DFT results

formula & case & functional & remark & result \\
\hline
the reaction NH2* → NH* + H* on Al-terminated Al3Ti(110) & - & harmonic transition-state theory on rev-vdW-DF2 & this method missed its lab check on barriers & log10 of the forward rate coefficient in s⁻¹ at 200 °C 5.4; log10 of the forward rate coefficient in s⁻¹ at 300 °C 6.8; log10 of the forward rate coefficient in s⁻¹ at 400 °C 7.7; 300 °C reverse rate constant per site at unit coverages, log10(k/s⁻¹) 4.3 \\
amorphous HfO₂ with 6.7 OH/nm² & reaction O-[C4H12NSi]* + Ru(EtCp)2 → O-Ru(EtCp)* + [C4H12NSi]EtCp (Ru(EtCp)2 = bis(ethylcyclopentadienyl)ruthenium) at a full inhibitor layer of bis(dimethylamino)dimethylsilane (bound by SiMe2(NMe2)2 + H* → SiC4H12N* + C2H7N; 1.7 per nm²), 1.19 nm² slab cell, gas phase at 10 Pa & transition-state theory on optB88-vdW//r2SCAN+rVV10 & not checked against measurements; from a constrained structure, not a true saddle; one patch of a glass that a learned potential made; the final products' energy is unknown; with estimated vibrations & log10(r_net / s⁻¹) per site at 150 °C, competing reactions neglected -51.6; log10(r_net / s⁻¹) per site at 250 °C, competing reactions neglected -42.1; log10(r_net / s⁻¹) per site at 350 °C, competing reactions neglected -35.6 \\
amorphous InGaZnO_x (In/Ga/Zn molar ratio 3/1/2) & Ga atom (neighbours O at 1.80, 1.82, 1.85 and 1.89 Å; nearest metal Zn at 2.84 Å; 2.59 Å from the defect) at interstitial H (charge 0; as H on metal; nearest metals Zn at 1.9 Å, In at 2.0 Å, Ga at 2.6 Å, In at 2.9 Å and Zn at 3.0 Å) & HSE06 on r2SCAN geometries & a learned potential made the glass; the structure isn't a minimum in HSE06; this method's Ga and In couplings were 30 to 70% too small in two measured radicals; the isotropic part lacks core polarization; this form is never the stable one in HSE06 & A_iso(⁶⁹Ga) -24.9 MHz; smallest-magnitude principal value of the ⁶⁹Ga hyperfine tensor -23.8 MHz; principal ⁶⁹Ga HFCC (middle in magnitude) -24.9 MHz; largest-magnitude principal value of the ⁶⁹Ga hyperfine tensor -25.9 MHz \\
EI fragmentation GaF(OH) + e⁻ → [OH]⁺ + GaF + 2e⁻ (gas phase) & - & CCSD(T)//ωB97X-D3(BJ) & not checked against measurements & reaction threshold energy from thermochemistry at 0 K 14.83 eV \\
β-Si3N4(0001) with 6.0 NH2 and 6.0 NH per nm² & reaction N-H* + MoF6 → N-MoF5* + HF (first ligand exchange), 1.50 nm² cell & rev-vdW-DF2//r2SCAN+rVV10 & not checked against measurements; other bonds change too & reaction energy from separated reactants to separated products -0.89 eV; ΔE_rxn from the separated reactants to the adsorbed products, prior to desorption -0.80 eV; desorption energy of the volatile product -0.09 eV \\
amorphous phase of InGaZnO₄ (270 K/ps quench) & O atom (bonded to 1 In, 1 Ga and 2 Zn; 3.85 Å from the defect) at interstitial H (charge -1; as H on metal; nearest metals Zn at 1.7 Å, In at 1.9 Å, Zn at 2.6 Å, Ga at 2.8 Å and Ga at 3.0 Å) & HSE06 on r2SCAN geometries & such values missed their lab check; a learned potential made the glass; usually not the lowest form at this charge & oxygen-17 quadrupolar coupling C_Q 4.39 MHz \\
SiH(NMe2)3 adsorbed on bare W(110) & coverage 0.88 per nm², reacted: split into SiC6H18N3 (on W) and H (on W), 1 C-H bond opened & r2SCAN+rVV10 & this method missed its lab check; other products may be lower & reactive adsorption energy from the gas (negative if exothermic) -4.13 eV \\
atomic H adsorbed on Mo(110) precovered with 1.7 PhEt per nm² & 1.75 nm² cell, PhEt: ethylbenzene & r2SCAN+rVV10//rev-vdW-DF2 & the same calculation in rev-vdW-DF2 missed its lab check on clean surfaces; the search may have missed a lower arrangement of the layer; the clean surface's cell may differ in width & change in E_ads with respect to the pristine surface (positive = less strongly bound) 0.01 eV \\
the reaction Ru(MeCp)2(g) + 12 HCOOH(g) → Ru(s) + 24 CO(g) + 19 H2(g) & - & r2SCAN+rVV10//rev-vdW-DF2 & this method missed its lab check, putting depositions too far uphill & ΔE_rxn (electronic) 32.21 eV; ΔrG at 200 °C, pi = 1 bar for every gas 7.28 eV; ΔrG at 300 °C, pi = 1 bar for every gas 3.12 eV; ΔrG at 400 °C, pi = 1 bar for every gas -1.07 eV \\
diamond cubic Si & Kᵢ center, q = +1, defect density 1×10²⁰ cm⁻³, without phonon-carrier scattering & r2SCAN + T-matrix and Boltzmann transport & this method missed its lab check on dopants that give free carriers & average phonon-defect scattering rate at 1 THz due to force-constant changes only 0.053 ns⁻¹; average phonon-defect scattering rate at 1.5 THz due to force-constant changes only 0.27 ns⁻¹; average phonon-defect scattering rate at 2 THz due to force-constant changes only 0.90 ns⁻¹; average phonon-defect scattering rate at 3 THz due to force-constant changes only 6.6 ns⁻¹; average phonon-defect scattering rate at 4 THz due to force-constant changes only 68 ns⁻¹; average phonon-defect scattering rate at 6 THz due to force-constant changes only 190 ns⁻¹ \\
ZrO₂:N in the monoclinic P21/c phase, N on 3.12% of the anion sublattice, compensating V_O on 1.56% of sites & supercell of Zr₃₂O₆₁N₂, σij = 0 for all components & r2SCAN & not checked against measurements & shortest edge length of the pseudo-cubic unit cell 5.164 Å; intermediate pseudocubic lattice constant 5.223 Å; longest pseudocubic axis 5.334 Å \\
intermediate in the gas-phase formation of CoCl(CO)₃ and Al(CH₂CHCH₂)(CH₃)₂ from Co(CH₂CHCH₂)(CO)₃ and Al(CH₃)₂Cl via ligand exchange & singlet state, old and new bonds both present & PBE0-D3(BJ)//ωB97X-D3(BJ) & not checked against measurements & H_rel (298 K, separated reactants as zero) 1.0 kJ mol⁻¹ \\
3C-GaP & Si_P center, q = -1, defect density 1×10²⁰ cm⁻³, without phonon-carrier scattering & HSE06 (partly with r2SCAN force constants) + T-matrix and Boltzmann transport & the same calculation in r2SCAN missed its lab check on dopants that give free carriers; the defect's scattering is probably a little low & lattice thermal conductivity at 300 K with a boundary scattering length of 20 nm 7.89 W/m·K; lattice thermal conductivity at 300 K with a boundary scattering length of 100 nm 20.9 W/m·K; lattice thermal conductivity at 300 K with a boundary scattering length of 1000 nm 53.5 W/m·K \\
gaseous WO2H(OiPr) & name: hydrido(isopropoxo)dioxotungsten & ωB97X-D3(BJ) & - & stockholder (Hirshfeld) charge on W 0.79 e; charge from Hirshfeld population analysis on each terminal O bound to the central W -0.35 e; Hirshfeld charge of the lone H atom attached to the central W atom -0.08 e; Hirshfeld partial charge of the isopropoxo ligand -0.02 e \\
lanthanum- and cerium-doped Pca2_1 ZrO₂ with the two dopants on 6.25% and 3.12% of the cation sites respectively and 1.56% of the O sites vacant for charge compensation & zero stress, single Zr₂₉La₂CeO₆₃ SQS, homogeneous polarization switching via Pbcm, O ions crossing the cation planes & r2SCAN & not checked against measurements & ΔEsw (switching barrier) 131.8 meV per formula unit; total energy change on polarization reversal with the dopant configuration frozen -1.1 meV per formula unit; c-axis spontaneous polarization, half the polarization change on switching 69.4 μC/cm² \\
charge-compensated Sc-doped tetragonal Hf₀.₅Zr₀.₅O₂ (P42/nmc) with Sc on 12.5% of cation sites and vacancies on 3.12% of O sites & cell and ions relaxed to zero stress, single Hf₁₄Zr₁₄Sc₄O₆₂ SQS cell & HSE06 & not checked against measurements & calculated band gap Eg (counting any defect levels) 5.8 eV \\
Ta(CH₃)₂Cl* → Ta(CH₃)₂* + Cl* on the Si-terminated TaSi₂(101̄2) surface & - & harmonic transition-state theory on optB88-vdW//rev-vdW-DF2 & the same calculation in rev-vdW-DF2 missed its lab check on barriers; the surface itself rearranges & log10 of the forward rate coefficient in s⁻¹ at 200 °C 6.8; log10 of the forward rate coefficient in s⁻¹ at 300 °C 8.0; log10 of the forward rate coefficient in s⁻¹ at 400 °C 8.8 \\
bare Cu(111) surface & H2 adsorbed on a full inhibitor layer of 2,2,6,6-tetramethyl-3,5-heptanedione (enol) (bound by Hthd → C11H19O2* + ½ H2; 1.3 per nm²), 1.48 nm² slab cell, gas phase at 10 Pa & transition-state theory on r2SCAN+rVV10 & this method missed its lab check on layers' densities and losses & log10 θeq of the intact molecule at 250 °C, neglecting reactions -8.7 \\
acid hydrolysis of the Si–O bond in the SiO₂ cluster model Si(OH)₃-OSiH₃ by aqueous H₃O⁺ & no further explicit waters, etchant at 1 mol/L, associative path & PBE0-D3(BJ)/SMD//B3LYP-D4 & this method missed its lab check; with so few waters the separated reactants lie too high, so the etchant seems too reactive & Gibbs free energy of the reactant complex relative to the separated reactants at 25 °C -4.9 kJ mol⁻¹; first transition-state free energy referenced to the reactants at infinite separation (silicon–oxygen bond formation, 25 °C) 76.5 kJ mol⁻¹; ΔGIM relative to the sum of the isolated reactants (adduct intermediate, T = 25 °C) 51.8 kJ mol⁻¹; free energy of the second transition state (Si–O bond breaking) relative to the isolated reactants at 25 °C 61.7 kJ mol⁻¹; ΔG of the product complex vs. separated reactants (25 °C) 25.0 kJ mol⁻¹ \\
H/Si₀.₅Ge₀.₅(100)-(2×1) with two H per dimer, one on each atom & C atom (in C7H7O; bonded to H and 2 C; one of 5 alike) of reacted benzaldehyde (turned into C7H7O (with H from the slab, on Si)), adsorbed at a surface density of 0.82 × 10¹⁴ per cm² & r2SCAN ΔSCF on r2SCAN+rVV10 geometries & its lab check passed, but had no case like this; one random arrangement of the alloy; other products may be lower & C 1s core-level binding energy (CLBE, from the surface's pre-adsorption vacuum level, aligned to one measured peak) 289.21 eV \\
transfer of an N,N'-diisopropylacetamidinato ligand from Al(iPr-amd)I2* to the Al/Co-terminated CoAl(110) surface, leaving AlI₂* & iPr-amd: N,N'-diisopropylacetamidinate & harmonic transition-state theory on r2SCAN+rVV10//rev-vdW-DF2 & the same calculation in rev-vdW-DF2 missed its lab check on barriers; a bond is so stretched that an adsorbate may be little more than its pieces; only an estimate, as no saddle converged; the slab's lower magnetic state isn't used; further bonds break past the saddle & 300 °C reverse rate constant per site at unit coverages, log10(k/s⁻¹) -12.8 \\
short-circuited Ru(0001)/Hf₀.₅Zr₀.₅O₂(111)/Ru(0001) capacitor with a polar Pca2_1 film & 6-cation-layer ordered-alloy film, hcp Ru coherently strained to it, single domain, abrupt interfaces, cubic fluorite as the polarization reference, 1/2 F added at the top contact per cation of the outermost layer, polarized upward & r2SCAN+rVV10 & not checked against measurements; includes any change in the interface's reconstruction & energy change from the stoichiometric interface (relative to F2 at 0 K, uncorrected) -4.01 eV per F added \\
Si₄₀C₄₄H₆₀ model of a-SiC:H at 42 at% H & reaction Si-Si + NH3 → Si-NH2 + H-Si of one molecule with one Si-Si bond, one typical scissile bond of 2.31 Å, first coordination shell of the attacked Si: 1 H, 2 C, 1 Si, of the leaving Si: 2 C, 2 Si at 103°, 113° and 114° from the bond & rev-vdW-DF2 on r2SCAN+rVV10 geometries & the same calculation in r2SCAN+rVV10 missed its lab check on reaction energies; the glass is a bond-switching model & net reaction energy E_rxn (reference: molecule in vacuum and empty glass matrix, negative values favorable) 1.07 eV \\
Hf₀.₅Zr₀.₅O₂:Ti (Pca2₁, Ti on 6.25% of cation sites) & (001)-oriented film at -2% epitaxial strain, biaxial, one Hf₁₅Zr₁₅Ti₂O₆₄ special quasirandom structure, uniform switching through the t-phase & HSE06 on r2SCAN+rVV10 geometries & not checked against measurements & ΔEsw (switching barrier) 58.7 meV per formula unit \\